Computed values

formula; space group; functional; E_f [eV atom⁻¹]
Ti4N; Pm-3m; r2SCAN; -0.83